{"formula": "a-InZnO (In:Zn = 1:3)", "case": "O atom (bonded to 2 In and 2 Zn at 1.91 to 2.22 Å), quenched structure 7, no defects", "xc": "HSE06 on r2SCAN geometries", "remark": "such values missed their lab check; a learned potential made the glass", "¹⁷O quadrupolar coupling constant C_Q [MHz]": 4.07}
{"formula": "amorphous multicomponent oxide with In, Ga and Zn cations in a mole ratio of 1:3:6", "case": "O atom (of a hydroxyl; neighbours Ga at 1.89 Å (which has 4 O), Zn at 2.10 Å (5 O), Zn at 2.21 Å (4 O); H at 0.977 Å; 0.98 Å from the defect) at interstitial H (charge +1; as a hydroxyl; nearest metals Zn at 2.3 Å, Ga at 2.5 Å, Ga at 2.6 Å, Zn at 2.7 Å and Ga at 3.1 Å)", "xc": "HSE06 on r2SCAN geometries", "remark": "such values missed their lab check; a learned potential made the glass", "¹⁷O quadrupolar coupling constant C_Q [MHz]": -5.83, "electric-field-gradient (EFG) asymmetry η": 0.36}
{"formula": "amorphous In-Ga oxide (In:Ga = 1:2)", "case": "O atom (bonded to 2 Ga at 1.80 to 1.99 Å), defect-free, quenched sample 5", "xc": "HSE06 on r2SCAN geometries", "remark": "such values missed their lab check; a learned potential made the glass", "¹⁷O quadrupolar coupling constant C_Q [MHz]": 5.82}
{"formula": "amorphous multicomponent oxide with In, Ga and Zn cations in a mole ratio of 4:1:1", "case": "O atom (bonded to 1 In, 1 Ga and 1 Zn; to 2 In, 1 Ga and 1 Zn without the defect; 2.61 Å from the defect) at an O vacancy (charge +2; the missing O was bonded to 4 In; nearest metals In at 2.2 Å, In at 2.4 Å, In at 2.5 Å, In at 2.7 Å and In at 3.6 Å)", "xc": "LAK on r2SCAN geometries", "remark": "such values missed their lab check; a learned potential made the glass", "¹⁷O quadrupolar coupling constant C_Q [MHz]": 2.67}
{"formula": "a-InGaO (In:Ga = 2:1)", "case": "O atom (bonded to 4 In at 2.10 to 2.31 Å), quenched structure 5, no defects", "xc": "HSE06 on r2SCAN geometries", "remark": "such values missed their lab check; a learned potential made the glass; the sign means little, as η is near 1", "¹⁷O quadrupolar coupling constant C_Q [MHz]": 2.39}
{"formula": "amorphous In-Ga oxide (In:Ga = 1:5)", "case": "O atom (bonded to 3 Ga; 3.33 Å from the defect) at an O vacancy (charge +2; the missing O was bonded to 3 Ga; nearest metals Ga at 1.9 Å, Ga at 1.9 Å, Ga at 2.0 Å, Ga at 3.5 Å and Ga at 3.6 Å)", "xc": "r2SCAN meta-GGA", "remark": "such values missed their lab check; a learned potential made the glass", "¹⁷O quadrupolar coupling constant C_Q [MHz]": 5.19, "electric-field-gradient (EFG) asymmetry η": 0.39}
{"formula": "a-GaZnO (Ga:Zn = 1:2)", "case": "O atom (bonded to 1 Ga and 2 Zn; 2.77 Å from the defect) at interstitial H (charge -1; as a hydroxyl; nearest metals Ga at 2.5 Å, Zn at 2.6 Å, Ga at 2.7 Å, Zn at 2.7 Å and Zn at 2.7 Å)", "xc": "HSE06 on r2SCAN geometries", "remark": "such values missed their lab check; a learned potential made the glass; metals trap two of the electrons, and in HSE06 such forms are almost never as stable as charge +1", "¹⁷O quadrupolar coupling constant C_Q [MHz]": 4.20}
{"formula": "amorphous In-Ga-Zn oxide (In:Ga:Zn = 1:2:1)", "case": "O atom (bonded to 2 Ga and 1 Zn; 3.84 Å from the defect) at an O vacancy (charge +2; the missing O was bonded to 2 In, 1 Ga and 1 Zn; nearest metals Ga at 2.1 Å, In at 2.3 Å, Zn at 2.6 Å, In at 3.1 Å and Zn at 3.3 Å)", "xc": "HSE06 on r2SCAN geometries", "remark": "such values missed their lab check; a learned potential made the glass; the sign means little, as η is near 1", "¹⁷O quadrupolar coupling constant C_Q [MHz]": -5.01}
{"formula": "a-GaZnO (Ga:Zn = 1:1)", "case": "O atom (bonded to 2 Ga; to 2 Ga and 1 Zn without the defect; 2.90 Å from the defect) at interstitial H (charge -1; as H on metal; nearest metals Zn at 1.7 Å, Zn at 1.7 Å, Zn at 3.2 Å, Ga at 3.3 Å and Ga at 3.3 Å)", "xc": "HSE06 on r2SCAN geometries", "remark": "such values missed their lab check; a learned potential made the glass; usually not the lowest form at this charge", "¹⁷O quadrupolar coupling constant C_Q [MHz]": 4.61}
{"formula": "amorphous multicomponent oxide with In, Ga and Zn cations in a mole ratio of 2:3:1", "case": "O atom (bonded to 2 Ga and 1 Zn; 2.92 Å from the defect) at interstitial H (charge -1; as H on metal; nearest metals Zn at 1.6 Å, Zn at 1.8 Å, In at 2.6 Å, Ga at 3.1 Å and Ga at 3.4 Å)", "xc": "r2SCAN meta-GGA", "remark": "such values missed their lab check; a learned potential made the glass; usually not the lowest form at this charge; includes a lasting rearrangement of the glass", "¹⁷O quadrupolar coupling constant C_Q [MHz]": 3.64, "electric-field-gradient (EFG) asymmetry η": 0.67}
{"formula": "a-InGaO (In:Ga = 1:1)", "case": "O atom (bonded to 3 In and 1 Ga; to 2 In and 1 Ga without the defect; 3.84 Å from the defect) at interstitial H (charge -1; as a hydroxyl; nearest metals In at 2.4 Å, Ga at 2.6 Å, In at 2.8 Å, Ga at 3.1 Å and Ga at 3.3 Å)", "xc": "HSE06 on r2SCAN geometries", "remark": "such values missed their lab check; a learned potential made the glass; metals trap two of the electrons, and in HSE06 such forms are almost never as stable as charge +1", "¹⁷O quadrupolar coupling constant C_Q [MHz]": 2.94}
{"formula": "a-InZnO (In:Zn = 2:1)", "case": "O atom (bonded to 3 In and 1 Zn; 3.10 Å from the defect) at an O vacancy holding one H (charge +1; as H on metal; the missing O was bonded to 3 In; nearest metals In at 2.1 Å, In at 2.2 Å, In at 2.5 Å, Zn at 3.1 Å and Zn at 3.1 Å)", "xc": "r2SCAN meta-GGA", "remark": "such values missed their lab check; a learned potential made the glass", "¹⁷O quadrupolar coupling constant C_Q [MHz]": 5.01, "electric-field-gradient (EFG) asymmetry η": 0.21}
{"formula": "amorphous multicomponent oxide with In, Ga and Zn cations in a mole ratio of 2:1:3", "case": "O atom (bonded to 3 In and 1 Zn; 2.71 Å from the defect) at an O vacancy holding one H (charge -1; as H on metal; the missing O was bonded to 2 In and 2 Zn; nearest metals Zn at 1.5 Å, In at 1.7 Å, Zn at 2.1 Å, In at 2.5 Å and In at 3.5 Å)", "xc": "r2SCAN meta-GGA", "remark": "such values missed their lab check; a learned potential made the glass; it may ionize in a larger cell; metals trap two of the electrons, and in HSE06 such forms are almost never as stable as charge +1", "¹⁷O quadrupolar coupling constant C_Q [MHz]": -0.45, "electric-field-gradient (EFG) asymmetry η": 0.75}
{"formula": "amorphous multicomponent oxide with In, Ga and Zn cations in a mole ratio of 3:2:1", "case": "O atom (bonded to 2 In and 1 Ga at 1.85 to 2.12 Å), quenched structure 4, no defects", "xc": "HSE06 on r2SCAN geometries", "remark": "such values missed their lab check; a learned potential made the glass", "¹⁷O quadrupolar coupling constant C_Q [MHz]": 5.91}
{"formula": "In2O3 in the amorphous state", "case": "O atom (bonded to 4 In; 3.18 Å from the defect) at an O vacancy holding one H (charge +1; as H on metal; the missing O was bonded to 4 In; nearest metals In at 2.2 Å, In at 2.3 Å, In at 2.3 Å, In at 2.6 Å and In at 3.9 Å)", "xc": "r2SCAN meta-GGA", "remark": "such values missed their lab check; a learned potential made the glass; the sign means little, as η is near 1", "¹⁷O quadrupolar coupling constant C_Q [MHz]": -3.01, "electric-field-gradient (EFG) asymmetry η": 0.95}
{"formula": "amorphous multicomponent oxide with In, Ga and Zn cations in a mole ratio of 5:1:3", "case": "O atom (bonded to 1 In, 1 Ga and 1 Zn at 1.87 to 2.07 Å), quenched structure 5, no defects", "xc": "r2SCAN meta-GGA", "remark": "such values missed their lab check; a learned potential made the glass", "¹⁷O quadrupolar coupling constant C_Q [MHz]": 5.17, "electric-field-gradient (EFG) asymmetry η": 0.56}
{"formula": "amorphous multicomponent oxide with In, Ga and Zn cations in a mole ratio of 1:4:1", "case": "O atom (bonded to 2 Ga and 1 Zn; 2.78 Å from the defect) at an O vacancy (charge +2; the missing O was bonded to 3 Ga; nearest metals Ga at 2.4 Å, Ga at 2.7 Å, Ga at 2.9 Å, Ga at 3.3 Å and Ga at 3.5 Å)", "xc": "HSE06 on r2SCAN geometries", "remark": "such values missed their lab check; a learned potential made the glass; the sign means little, as η is near 1", "¹⁷O quadrupolar coupling constant C_Q [MHz]": 4.30}
{"formula": "amorphous Ga-Zn oxide (Ga:Zn = 1:5)", "case": "O atom (bonded to 4 Zn; 2.69 Å from the defect) at an O vacancy with one H 2.1 Å away (charge -1; as H on metal; the missing O was bonded to 1 Ga and 2 Zn; the metals nearest to the vacant site are Ga at 1.4 Å, Zn at 1.7 Å, Zn at 1.7 Å, Zn at 2.9 Å and Ga at 3.2 Å)", "xc": "r2SCAN meta-GGA", "remark": "such values missed their lab check; a learned potential made the glass; metals trap two of the electrons, and in HSE06 such forms are almost never as stable as charge +1; the sign means little, as η is near 1", "¹⁷O quadrupolar coupling constant C_Q [MHz]": -1.73, "electric-field-gradient (EFG) asymmetry η": 0.97}
{"formula": "a-InZnO (In:Zn = 1:1)", "case": "O atom (bonded to 1 In and 2 Zn; 3.93 Å from the defect) at an O vacancy (charge 0; the missing O was bonded to 1 In and 2 Zn; nearest metals Zn at 1.4 Å, Zn at 1.7 Å, In at 1.9 Å, Zn at 3.4 Å and Zn at 3.5 Å)", "xc": "r2SCAN meta-GGA", "remark": "such values missed their lab check; a learned potential made the glass", "¹⁷O quadrupolar coupling constant C_Q [MHz]": 5.20, "electric-field-gradient (EFG) asymmetry η": 0.68}
{"formula": "amorphous In-Zn oxide (In:Zn = 5:1)", "case": "O atom (bonded to 3 In and 1 Zn; 2.94 Å from the defect) at interstitial H (charge -1; as a hydroxyl; nearest metals Zn at 2.4 Å, Zn at 2.4 Å, Zn at 2.5 Å, In at 2.5 Å and In at 3.1 Å)", "xc": "r2SCAN meta-GGA", "remark": "such values missed their lab check; a learned potential made the glass; metals trap two of the electrons, and in HSE06 such forms are almost never as stable as charge +1; includes a lasting rearrangement of the glass", "¹⁷O quadrupolar coupling constant C_Q [MHz]": -3.28, "electric-field-gradient (EFG) asymmetry η": 0.81}
{"formula": "a-GaZnO (Ga:Zn = 5:1)", "case": "O atom (bonded to 2 Ga and 1 Zn at 1.82 to 2.07 Å), quenched structure 6, no defects", "xc": "HSE06 on r2SCAN geometries", "remark": "such values missed their lab check; a learned potential made the glass", "¹⁷O quadrupolar coupling constant C_Q [MHz]": -7.23}
{"formula": "Ga2O3 in the amorphous state", "case": "O atom (bonded to 3 Ga; 3.29 Å from the defect) at an O vacancy (charge +2; the missing O was bonded to 3 Ga; nearest metals Ga at 2.1 Å, Ga at 2.1 Å, Ga at 2.2 Å, Ga at 3.1 Å and Ga at 3.1 Å)", "xc": "HSE06 on r2SCAN geometries", "remark": "such values missed their lab check; a learned potential made the glass", "¹⁷O quadrupolar coupling constant C_Q [MHz]": 6.50}
{"formula": "amorphous Ga-Zn oxide (Ga:Zn = 2:1)", "case": "O atom (bonded to 2 Ga and 1 Zn; 3.78 Å from the defect) at interstitial H (charge -1; as a hydroxyl; nearest metals Ga at 2.5 Å, Zn at 2.5 Å, Ga at 2.5 Å, Ga at 2.7 Å and Ga at 2.8 Å)", "xc": "r2SCAN meta-GGA", "remark": "such values missed their lab check; a learned potential made the glass; metals trap two of the electrons", "¹⁷O quadrupolar coupling constant C_Q [MHz]": 6.49, "electric-field-gradient (EFG) asymmetry η": 0.24}
{"formula": "amorphous multicomponent oxide with In, Ga and Zn cations in a mole ratio of 1:1:4", "case": "O atom (bonded to 2 Ga and 1 Zn at 1.84 to 2.00 Å), quenched structure 5, no defects", "xc": "HSE06 on r2SCAN geometries", "remark": "such values missed their lab check; a learned potential made the glass", "¹⁷O quadrupolar coupling constant C_Q [MHz]": 4.64}